Computed values

Crystal & Symmetry & Case & Method & Remark & Result & lab value \\
\hline
Tl2ZnGeS4 & I-42m & - & evGW0@PBEsol & - & calculated band gap 1.60 eV & - \\
aluminum niobate & I4₁md & +2.25% shear deformation between [001] and [100] & AM05 & - & energy relative to the unstrained cell 1.763 meV/atom; shear stress 2.473 GPa & - \\
Sr₂Fe₂OS₂Cl₂ & I4/mmm & uniaxial strain ∥ [001]: +2% & HSE06 & - & net magnetic moment 0.89 μB per atom & - \\
AuTlBr4 & C2/m & - & LDA & without LO-TO splitting & highest zone-center phonon frequency 236 cm⁻¹ & - \\
Mg3HgS4 & P-43m & +2% biaxial strain in the (110) plane & DD-r²SCANH+SOC & - & calculated band gap 3.47 eV & - \\
TaTiN₂ & Pmc2₁ & - & PBEsol & without LO-TO splitting & highest zone-center phonon frequency 616 cm⁻¹ & - \\
CaHgSe₂ & R3̄m & - & DD-PBE0 & - & calculated band gap 1.04 eV & - \\
RuIn₃ & P4₂/mnm & (110) biaxial strain, ε = -1% & HSE03 & - & calculated smallest direct gap 0.877 eV & - \\
ordered Cd₀.₅Hg₀.₅S₀.₇₅Se₀.₂₅ & Amm2 & - & vdW-DF3-opt2 & doubtful: it includes the strain energy of another functional's geometry & formation energy -0.44 eV per atom & - \\
WTiSi₂ & P4mm & - & PBEsol & - & density of states within about 0.2 eV of the Fermi level 0.456 states/eV per atom; mean Fermi velocity 5.348 10⁵ m/s; shear modulus (Hill average) 122.8 GPa; Young's modulus (Hill average) 305.0 GPa; elastic constant C11 310.8 GPa; elastic constant C12 111.4 GPa & - \\
Zr₂VC₃ & P3̄m1 & - & revTPSS & - & volume 11.5 Å³ per atom & - \\
Cd₄S₃O & Cm & - & LDA & - & volume 21.6 Å³ per atom & - \\
Zn2TiO4 & Fd-3m & - & r²SCAN+rVV10 & - & formation energy -2.37 eV per atom & formation enthalpy -1652.1 kJ/mol (spinel, 298.15 K) \\
KScMnCl₆ & P312 & - & revPBE0 & - & net magnetic moment 0.56 μB per atom & - \\
KAgC₂ & P4/mmm & - & PBEsol & - & lowest optical phonon at the zone centre (negative if imaginary) 62.74 cm⁻¹ & - \\
SrCd₅Se₆ & C2/m & - & HSE06 & - & calculated band gap 1.32 eV & - \\
CoNi₂Cu & P4/mmm & at the lattice parameters of CoPt₂Cu & HSE12s & - & density of states within about 0.2 eV of the Fermi level 0.294 states/eV per atom; spin polarisation near the Fermi level -11.67 %; largest spin moment on one atom 2.091 μB & - \\
CdAs2 & I4122 & -1% biaxial strain in the (001) plane & PBEsol & without LO-TO splitting & highest zone-center phonon frequency 254 cm⁻¹ & - \\
ZrTaSn₂S₄Se₄ & C2/m & - & rVV10 & - & formation energy -0.75 eV per atom & - \\
Pd₃FeCu₂ & P4/mmm & - & r2SCAN & - & net magnetic moment 0.66 μB per atom & - \\
ScCl3 & R-3 & - & r²SCAN+D3(BJ) & - & formation energy -2.51 eV per atom & formation enthalpy -922 kJ/mol (298 K) \\
V₃Al & P4/mmm & - & PBEsol & - & resistivity at 300 K 32.3 μΩ cm & - \\
NaCu₂PSe₂S₂ & Fmm2 & - & PET-OMAD-S (machine-learned potential) & - & bulk modulus 56 GPa & - \\
TaNb5S6 & P-31m & +1% biaxial strain in the (0001) plane & LDA & - & density of states within about 0.4 eV of the Fermi level 0.596 states/eV per atom; energy relative to the unstrained cell 2.816 meV/atom; mean in-plane stress, positive in tension 3.132 GPa & - \\
ScMo₅ & C2/m & (001) biaxial strain, ε = +1.5% & WC & - & volume 16.3 Å³ per atom & - \\
YCd2BiO6 & R3 & - & HSE06 & - & calculated smallest direct gap 2.702 eV & - \\
RbCsSe & P4/nmm & - & HSE06 & - & formation energy -1.07 eV per atom & - \\
Ta4MnCo & I422 & - & HSE06 & - & density of states within about 0.2 eV of the Fermi level 0.640 states/eV per atom & - \\
CsBe₂Cl₅ & C2 & - & HSE06 & - & volume 27.0 Å³ per atom & - \\
Li₂GeSe₃ & Imm2 & - & BLYP & - & hole mass (harmonic mean over directions) 1.123 m_e; shear modulus (Hill average) 12.35 GPa; Young's modulus (Hill average) 31.95 GPa; Poisson's ratio (Hill average) 0.293; longitudinal speed of sound in a polycrystal 3.469 km/s & - \\
Ti₂V₂Ir & I4/mmm & - & MACE-MPA-0 (machine-learned potential) & - & bulk modulus 183 GPa & - \\
Mg₂Pd₃As & R3̄m & - & HSE06 & - & formation energy -0.74 eV per atom & - \\